First-principles data

When the band of the O-H stretch of hydrogen-bonded OH bonded to Si (2 modes per cell) at the reacting site before the step Hf-O-H* + InMe3 → Hf-O-InMe2* + CH4 (earlier: HfCl4 binds at O-H and loses Cl as HCl, then H2O replaces the grafted group's Cl with OH, releasing HCl (three times)) on Q³ α-cristobalite SiO2(101) surface (4.9 SiOH nm⁻²) (1.6 nm² supercell) is calculated with r²SCAN+rVV10 (remark: such values missed their lab check in r2SCAN+rVV10), the intensity-weighted centroid of the harmonic frequencies is 3338 cm⁻¹ and the vibrational wavenumber in the harmonic approximation with hydrogen exchanged for deuterium is 2438 cm⁻¹.

We ran r²SCAN+rVV10 on the band of the O-H stretch of hydrogen-bonded OH bonded to Ga and Hf (one mode per cell) at the reacting site after the step O-H* + GaEt3 → O-GaEt2* + C2H6 on hydroxylated (-111)-oriented monoclinic HfO2 surface with 2.3 × 10¹⁴ terminal and 2.3 × 10¹⁴ bridging OH per cm² (1.3 nm² supercell) (remark: such values missed their lab check in r2SCAN+rVV10; the product may have lower forms) and found that its harmonic frequency is 3727 cm⁻¹ and its vibrational wavenumber in the harmonic approximation with hydrogen exchanged for deuterium is 2712 cm⁻¹.

We ran PBEsol at r²SCAN's lattice on a pair made of a Si-for-Y substitution and a vacancy on the O sublattice (Si_Y–V_O) in cubic Y2O3 in Ia-3, no. 206 (charge +2, C1 symmetry, local vibrational mode: the 2nd highest of 4) (remark: its lab check passed, but had no case like this) and found that its harmonic vibrational frequency is 753 cm⁻¹.

When the band of the torsion of NH2 bonded to Ga (mixed with the Ga-N stretch of NH2 bonded to Ga; the 2nd highest in wavenumber of 4 such; one mode per cell) on GaN(0001) with NH2 and NH3 coadsorbed in a 3:1 ratio and occupying all top-layer Ga sites (1.0 nm² supercell) is calculated with r²SCAN+rVV10 (remark: the slab has an unscreened polarization field), the harmonic frequency is 529 cm⁻¹ and the vibrational wavenumber in the harmonic approximation with hydrogen exchanged for deuterium is 386 cm⁻¹.

When the band of the symmetric Si-C stretch of CH3 bonded to Si (one mode per cell) at the reacting site after the step O-H* + SiMe3(NMe2) → O-SiMe3* + HNMe2 on TiN(111), with a full layer of O in the places of the next N, and H on one O in three (0.9 nm² cell) is calculated with rev-vdW-DF2 (remark: such values missed their lab check in r2SCAN+rVV10; an idealized termination; the product may have lower forms), the harmonic frequency is 608 cm⁻¹.

When a pair made of an As-for-Si substitution and the C self-interstitial (As_Si–C_i) in 4H-SiC in P63mc, no. 186 (4H polytype, charge 0, Cs symmetry, local vibrational mode: the highest of 2, mainly a stretch of C-C) is calculated with RPBE at r²SCAN's lattice, the harmonic vibrational frequency is 1414 cm⁻¹.

When a pair made of an Al-for-Ge substitution and interstitial H (Al_Ge–H_i) in tetragonal GeO2 (charge 0, C1 symmetry, local vibrational mode: the 2nd highest of 4, a bend or wag of H across its bond to O) is calculated with RPBE at r²SCAN's lattice, the harmonic vibrational frequency is 1245 cm⁻¹.

We ran r²SCAN+rVV10 on the band of the umbrella of GeH3 bonded to Ge (one mode per cell) at the reacting site after the step Ge2H6(g) → Ge2H5* + H* (at the two atoms of one dimer (bare Ge and bare Ge)) on otherwise H-passivated Si(001)-(2×1) surface (2.4 nm² supercell) (remark: the product may have lower forms) and found that its harmonic frequency is 783 cm⁻¹ and its vibrational wavenumber in the harmonic approximation with hydrogen exchanged for deuterium is 561 cm⁻¹.

When a pair made of a vacancy on the O sublattice and interstitial H (V_O–H_i) in cuprite (Cu2O) (charge -1, C2v symmetry, local vibrational mode: the 2nd highest of 2) is calculated with HSE06 at r²SCAN's lattice, the harmonic frequency calculated in the 72-atom host supercell with one k-point is 1094 cm⁻¹.

When a pair made of antisite As on the Ga sublattice and a Be-for-Ga substitution (As_Ga–Be_Ga) in zinc-blende GaAs in F-43m, no. 216 (charge 0, Cs symmetry, local vibrational mode: the 2nd highest of 3) is calculated with PBEsol at r²SCAN's lattice, the harmonic frequency calculated in the 64-atom host supercell with one k-point is 505 cm⁻¹.

We ran rev-vdW-DF2 on the band of the bend of NH bonded to Al and Si (one mode per cell) at the reacting site after the step N-H* + SiMe3(NMe2) → N-SiMe3* + HNMe2 on AlN(10-10), with one NH2 on each top Al and one H on each top N (0.9 nm² cell) (remark: the product may have lower forms) and found that its harmonic frequency is 1164 cm⁻¹.

When the band of the antisymmetric deformation of CH3 bonded to Mo and Si (mixed with the umbrella of CH3 bonded to N; the higher in wavenumber of 2 such; 2 modes per cell) at the reacting site after the step SiMe3(NMe2) → SiMe3* + NMe2* on bare Mo(110) surface (1.1 nm² supercell) is calculated with PBEsol (remark: such values missed their lab check in r2SCAN+rVV10; the product may have lower forms), the intensity-weighted centroid of the harmonic frequencies is 1405 cm⁻¹.